Simulation summary

Al0.8125Ga0.1875As/In0.3125Ga0.6875P on GaAs(001) / HSE06 + spin-orbit coupling / electron barrier from the first layer into the second 0.0418 eV / hole barrier from the first layer into the second -0.0489 eV / calculated first layer's gap 1.97 eV / calculated second layer's gap 1.96 eV
In0.5Ga0.5As0.5625Sb0.4375/In0.0625Al0.875Ga0.0625As heterojunction, coherently strained to (001)-oriented InP / HSE06 + spin-orbit coupling / electron barrier from the first layer into the second 0.445 eV / hole barrier from the first layer into the second 0.851 eV / calculated first layer's gap 0.351 eV / calculated second layer's gap 1.65 eV
Al0.75Ga0.25As0.5P0.5/AlAs0.3125P0.6875 heterojunction, coherently strained to (001)-oriented GaAs0.5P0.5 / HSE06 + spin-orbit coupling / electron barrier from the first layer into the second -0.206 eV / hole barrier from the first layer into the second 0.240 eV / calculated first layer's gap 2.04 eV / calculated second layer's gap 2.07 eV
BiInO3/Ba0.5Ca0.5SnO3 heterojunction, coherently strained to (001)-oriented PbHfO3 / a dielectric-dependent hybrid + spin-orbit coupling (remark: this method failed a lab check: barrier for electrons) / electron barrier from the first layer into the second -1.06 eV
Al0.125Ga0.875As0.9375P0.0625/In0.5Al0.3125Ga0.1875P heterojunction, coherently strained to (001)-oriented In0.4375Al0.5625P / HSE06 + spin-orbit coupling / electron barrier from the first layer into the second 0.131 eV / hole barrier from the first layer into the second 0.570 eV / calculated first layer's gap 1.50 eV / calculated second layer's gap 2.20 eV
In0.625Al0.375Sb/InAs0.1875Sb0.8125 heterojunction, coherently strained to (001)-oriented InAs0.1875Sb0.8125 / HSE06 + spin-orbit coupling (remark: a layer has next to no gap) / electron barrier from the first layer into the second -0.623 eV / hole barrier from the first layer into the second -0.0606 eV / calculated first layer's gap 0.667 eV / calculated second layer's gap -0.0163 eV
AlAs0.375P0.625/GaP heterojunction, coherently strained to (001)-oriented GaAs0.875P0.125 / HSE06 + spin-orbit coupling / electron barrier from the first layer into the second 0.210 eV / hole barrier from the first layer into the second -0.473 eV / calculated first layer's gap 1.94 eV / calculated second layer's gap 1.68 eV
GaAs/Al0.25Ga0.75As0.625P0.375 heterojunction, coherently strained to (001)-oriented GaAs / HSE06 + spin-orbit coupling / electron barrier from the first layer into the second 0.286 eV / hole barrier from the first layer into the second 0.257 eV / calculated first layer's gap 1.30 eV / calculated second layer's gap 1.85 eV
Si0.78125Ge0.21875/Ge on Si(001) / HSE06 + spin-orbit coupling / electron barrier from the first layer into the second 0.330 eV / hole barrier from the first layer into the second -0.831 eV / calculated first layer's gap 0.956 eV / calculated second layer's gap 0.455 eV
ZnSe/Cd0.1875Mg0.8125S heterojunction, coherently strained to (001)-oriented GaAs / HSE06 + spin-orbit coupling / electron barrier from the first layer into the second 0.200 eV / hole barrier from the first layer into the second 1.37 eV / calculated first layer's gap 2.32 eV / calculated second layer's gap 3.89 eV
Ge0.875Sn0.125/Si0.5Ge0.5 on Si0.5Ge0.5(001) / HSE06 + spin-orbit coupling / electron barrier from the first layer into the second -0.105 eV / hole barrier from the first layer into the second 0.779 eV / calculated second layer's gap 0.968 eV
MgS0.75Te0.25/Zn0.25Cd0.125Mg0.625S0.4375Se0.5625 heterojunction, coherently strained to (110)-oriented CdS0.9375Te0.0625 / HSE06 + spin-orbit coupling / electron barrier from the first layer into the second -0.478 eV / hole barrier from the first layer into the second 0.328 eV / calculated first layer's gap 3.00 eV / calculated second layer's gap 2.85 eV
Al0.5Ga0.5As/Zn0.6875Cd0.3125S heterojunction, coherently strained to (110)-oriented GaAs / HSE06 + spin-orbit coupling (remark: this method failed a lab check: barrier for electrons) / electron barrier from the first layer into the second -0.630 eV
InSb/Zn0.0625Cd0.9375Te heterojunction, coherently strained to (110)-oriented InSb / HSE06 + spin-orbit coupling (remark: this method failed a lab check: barrier for electrons) / electron barrier from the first layer into the second 0.479 eV
In0.5Ga0.5As0.5P0.5/In0.5Ga0.5P heterojunction, coherently strained to (001)-oriented GaAs / HSE06 + spin-orbit coupling / electron barrier from the first layer into the second 0.258 eV / hole barrier from the first layer into the second 0.362 eV / calculated first layer's gap 1.32 eV / calculated second layer's gap 1.94 eV
Zn0.1875Mg0.8125Se0.375Te0.625/Hg0.25Cd0.75S0.375Se0.4375Te0.1875 heterojunction, coherently strained to (001)-oriented GaSb / HSE06 + spin-orbit coupling / electron barrier from the first layer into the second -1.57 eV / hole barrier from the first layer into the second -0.0722 eV / calculated first layer's gap 2.57 eV / calculated second layer's gap 0.925 eV
β-AlGaO3/β-Al0.75Ga1.25O3 on β-Ga2O3(010) / a dielectric-dependent hybrid + spin-orbit coupling / electron barrier from the first layer into the second -0.318 eV / calculated first layer's gap 6.12 eV / calculated second layer's gap 5.78 eV
In0.1875Al0.375Ga0.4375As/In0.25Ga0.75As0.8125P0.1875 heterojunction, coherently strained to (001)-oriented GaAs / HSE06 + spin-orbit coupling / electron barrier from the first layer into the second -0.302 eV / hole barrier from the first layer into the second -0.133 eV / calculated first layer's gap 1.60 eV / calculated second layer's gap 1.17 eV
BaZrO3/PbHfO3 heterojunction, coherently strained to (001)-oriented BaZrO3 / a dielectric-dependent hybrid + spin-orbit coupling (remark: this method failed a lab check: barrier for electrons) / electron barrier from the first layer into the second -1.30 eV
ZnSe/Hg0.25Cd0.125Mg0.625S heterojunction, coherently strained to (001)-oriented ZnSe / HSE06 + spin-orbit coupling / electron barrier from the first layer into the second -0.458 eV / hole barrier from the first layer into the second 0.794 eV / calculated first layer's gap 2.32 eV / calculated second layer's gap 2.66 eV
β-AlGaO3/β-Al1.25Ga0.75O3 on β-AlGaO3(010) / a dielectric-dependent hybrid + spin-orbit coupling / electron barrier from the first layer into the second 0.203 eV / calculated first layer's gap 6.41 eV / calculated second layer's gap 6.67 eV
NaNbO3/Ca0.5Pb0.5Hf0.25Ge0.75O3 heterojunction, coherently strained to (001)-oriented LaGaO3 / a dielectric-dependent hybrid + spin-orbit coupling (remark: this method failed a lab check: barrier for electrons) / electron barrier from the first layer into the second 1.25 eV
GaAs0.5P0.5/In0.4375Al0.1875Ga0.375As heterojunction, coherently strained to (001)-oriented GaAs / HSE06 + spin-orbit coupling / electron barrier from the first layer into the second -0.460 eV / hole barrier from the first layer into the second -0.201 eV / calculated first layer's gap 1.73 eV / calculated second layer's gap 1.07 eV
Ge/In0.125Al0.0625Ga0.8125As0.4375P0.5625 heterojunction, coherently strained to (110)-oriented GaAs / HSE06 + spin-orbit coupling (remark: this method failed a lab check: barrier for electrons) / electron barrier from the first layer into the second 0.174 eV
Hg0.5Cd0.5S0.625Se0.3125Te0.0625/InAs0.25P0.75 on InP(110) / HSE06 + spin-orbit coupling (remark: this method failed a lab check: barrier for electrons) / electron barrier from the first layer into the second 0.621 eV
AlSb/AlAs0.25Sb0.75 heterojunction, coherently strained to (001)-oriented AlSb / HSE06 + spin-orbit coupling / electron barrier from the first layer into the second -0.273 eV / hole barrier from the first layer into the second 0.0304 eV / calculated first layer's gap 1.54 eV / calculated second layer's gap 1.30 eV
Ge0.90625Sn0.09375/MgS heterojunction, coherently strained to (110)-oriented GaAs / HSE06 + spin-orbit coupling (remark: this method failed a lab check: barrier for electrons) / electron barrier from the first layer into the second 0.655 eV
InP/In0.625Al0.375P on InP(001) / HSE06 + spin-orbit coupling / electron barrier from the first layer into the second 0.501 eV / hole barrier from the first layer into the second 0.0514 eV / calculated first layer's gap 1.38 eV / calculated second layer's gap 1.94 eV
Hg0.3125Mg0.6875S/ZnS0.1875Se0.8125 heterojunction, coherently strained to (001)-oriented GaAs / HSE06 + spin-orbit coupling / electron barrier from the first layer into the second 0.515 eV / hole barrier from the first layer into the second -0.711 eV / calculated first layer's gap 2.59 eV / calculated second layer's gap 2.40 eV
In0.375Ga0.625As/In0.8125Ga0.1875P heterojunction, coherently strained to (001)-oriented In0.6875Ga0.3125As / HSE06 + spin-orbit coupling / electron barrier from the first layer into the second 0.381 eV / hole barrier from the first layer into the second 0.389 eV / calculated first layer's gap 0.460 eV / calculated second layer's gap 1.23 eV
Ge/In0.0625Al0.9375As0.875P0.125 heterojunction, coherently strained to (110)-oriented GaAs / HSE06 + spin-orbit coupling (remark: this method failed a lab check: barrier for electrons) / electron barrier from the first layer into the second 0.00222 eV
In0.875Al0.125P/In0.75Ga0.25As0.6875P0.3125 heterojunction, coherently strained to (001)-oriented AlP0.4375Sb0.5625 / HSE06 + spin-orbit coupling / electron barrier from the first layer into the second -0.439 eV / hole barrier from the first layer into the second -0.419 eV / calculated first layer's gap 1.62 eV / calculated second layer's gap 0.765 eV